{"compound": "amorphous In-Ga-O with In:Ga = 1:1", "system": "Ga atom (bonded to 4 O; 2.85 Å from the defect) at an O vacancy with one H 2.5 Å away (charge -1; as H on metal; the missing O was bonded to 3 In; the metals nearest to the vacant site are In at 1.6 Å, In at 1.9 Å, In at 2.2 Å, Ga at 3.2 Å and In at 3.5 Å)", "method": "HSE06 on r2SCAN geometries", "remark": "such values missed their lab check; a learned potential made the glass; metals trap two of the electrons, and in HSE06 such forms are almost never as stable as charge +1; the sign means little, as η is near 1", "gallium-71 quadrupolar coupling C_Q [MHz]": -21.0}
{"compound": "zinc-blende GaAs", "space_group": "F-43m", "system": "Ga on As's site next to N on As's site, charge -2, atom: As with 4 Ga at 2.42 to 2.57 Å, 3.9 Å from the defect", "method": "r2SCAN ΔSCF", "remark": "such values missed their lab check; one k-point can split like atoms by about 0.3 eV", "As 3d core-level binding energy shift from the defect-free crystal [eV]": -0.62, "initial-state component of the arsenic 3d XPS chemical shift, referenced to the defect-free host [eV]": -0.58, "screening contribution to the As 3d binding-energy shift with respect to the pristine crystal [eV]": -0.04}
{"compound": "4H-silicon carbide", "system": "Be_C, 4H polytype, charge +2, on the C site with 4 Si at 1.89 Å, atom: Si with 3 C at 1.86 to 2.10 Å and 1 Be at 2.44 Å, 1.8 Å from the defect", "method": "PBEsol ΔSCF on r2SCAN geometries", "remark": "such values missed their lab check; the frozen core may make Si's shifts 10 to 20% too large", "silicon 2p core-electron binding energy minus its value at the same site in the defect-free lattice [eV]": 0.62, "Si 2p XPS chemical shift vs. the mean of all silicon sites in the defect-free crystal [eV]": 0.64}
{"compound": "cubic Sc2O3", "space_group": "Ia-3", "system": "Al on Sc's site next to Zr on Sc's site, in its lowest form at each charge", "method": "HSE06", "remark": "not checked against measurements", "lowest principal value of the force dipole tensor at defect charge q = -1, Fermi level at the top of the valence band (positive when it dilates the crystal) [eV]": -5.1, "middle eigenvalue of the elastic dipole tensor, charge state -1, E_F at the valence band maximum (positive for lattice expansion) [eV]": -2.5, "elastic dipole tensor, max. principal value (q = -1, E_F at VBM, > 0 for expansion) [eV]": -0.5}
{"compound": "amorphous In-Zn-O with In:Zn = 2:1", "system": "O atom (bonded to 4 In; 2.78 Å from the defect) at an O vacancy (charge +2; the missing O was bonded to 2 In and 2 Zn; nearest metals Zn at 2.1 Å, In at 2.4 Å, Zn at 2.5 Å, In at 2.7 Å and In at 3.2 Å)", "method": "r2SCAN", "remark": "such values missed their lab check; a learned potential made the glass; the sign means little, as η is near 1", "¹⁷O quadrupolar coupling constant C_Q [MHz]": 1.67, "asymmetry parameter of the nuclear quadrupole interaction": 0.99}
{"compound": "periclase (magnesium oxide)", "system": "H_i, μ_tot(q = +1) = 0 μB, μ_tot(q = 0) = 1 μB", "method": "r2SCAN", "remark": "one charge is never the lowest (negative U)", "mass-weighted atomic displacement between the relaxed +1 and 0 charge states [amu^½ Å]": 2.29, "maximum displacement of any atom between the q = +1 and q = 0 geometries [angstrom]": 0.86}
{"compound": "silanol-terminated SiO2(101) in the α-cristobalite structure, α_OH = 4.9 OH/nm² (single silanols only)", "system": "reaction O-Co(C5H5)* + HCOOH → O-Co(O2CH)* + CpH (co-reactant's ligand exchange; following O-H* + CoCp2 → O-Co(C5H5)* + CpH; the grafted Co is bonded to one O and one OH of the surface), 1.63 nm² slab cell", "method": "rev-vdW-DF2//r2SCAN+rVV10", "remark": "not checked against measurements; its electronic state is in doubt; the reference surface isn't in its lowest form", "energy of adsorption before reaction, with negative values for bound states [eV]": -1.03, "overall reaction energy, from separated reactants to separated products [eV]": 0.55, "ΔE_rxn from the separated reactants to the separated products, at the most favourable site found [eV]": 0.43, "E(adsorbed products) − E(separated reactants), before desorption [eV]": -0.03}
{"compound": "amorphous In-Ga-Zn oxide (In:Ga:Zn = 2:1:3)", "system": "O atom (neighbours Ga at 1.84 Å (which has 4 O), Zn at 1.87 Å (4 O), In at 2.19 Å (6 O); 2.65 Å from the defect) at an O vacancy (charge +2; the missing O was bonded to 2 In and 1 Zn; nearest metals In at 2.3 Å, In at 2.5 Å, Zn at 2.8 Å, Ga at 2.9 Å and Ga at 3.0 Å)", "method": "r2SCAN with half a core hole", "remark": "such values missed their lab check; a learned potential made the glass", "oxygen K-edge absorption threshold shift ΔE relative to the same atom in the absence of the defect [eV]": -0.48, "E_centroid(with defect) − E_centroid(without defect) for the same atom's O K-edge absorption [eV]": 0.41}
{"compound": "wurtzite AlN", "space_group": "P63mc", "system": "Ca on Al's site next to Zn on Al's site, charge 0, spin 1, about C1 symmetry, nucleus: Zn with 4 N at 1.98 to 2.04 Å, part of the defect, 3.96 Å from the atom with the most spin", "method": "HSE06", "quadrupole coupling constant of ⁶⁷Zn [MHz]": 22.1, "nuclear quadrupole coupling asymmetry η": 0.28, "N↑ − N↓ in the atom's Voronoi cell [electrons]": 0.022, "spin-up minus spin-down s occupation in the atom's PAW sphere [electrons]": -0.007, "p-orbital spin population in the atom's PAW sphere [electrons]": 0.003, "d contribution to the site's PAW-sphere spin magnetisation [electrons]": 0.029}
{"compound": "C on Si's site with added H near the interface of nitrided SiO2 on the polar faces of 4H-SiC", "system": "depth 3.2 Å into 4H-SiC measured from interface 1, the (0001) Si face of 4H-SiC facing nitrided SiO2", "method": "HISS", "remark": "one site in one model; the passivant doesn't stay bonded at the defect; the same calculation in HSE06 missed its lab check", "E(+1/0) − E_V in terms of the 4H-SiC valence band edge [eV]": 1.80, "E(0/-1) − E_V in terms of the 4H-SiC valence band edge [eV]": 2.36}
{"compound": "gaseous Zn2(C17H32N3)2(Et)2 in the saturated vapor over solid Zn2(C17H32N3)2(Et)2 (C17H32N3 has SMILES CCN(CC)C(=NC1CCCCC1)[N-]C1CCCCC1)", "system": "molecular crystal, space group P-1", "method": "r2SCAN+rVV10//rev-vdW-DF2", "remark": "the same calculation in rev-vdW-DF2 missed its lab check on differences between like compounds; melting and decomposition are ignored; a very soft mode may overstate the entropy and pressure", "amount fraction at the temperature at which the equilibrium vapour pressure is 1 Torr": 0.0013}
{"compound": "Rh(CH2CHCHCH2)Cp adsorbed on Rh(111) precovered with 7.6 CO per nm²", "system": "simulation cell of 1.57 nm² in the surface plane", "method": "rev-vdW-DF2", "remark": "this method missed its lab check on clean surfaces", "formation energy (against Rh(CH2CHCHCH2)Cp(g)) [eV]": -2.52, "change in adsorption energy relative to the clean surface (positive = weaker binding) [eV]": 0.32}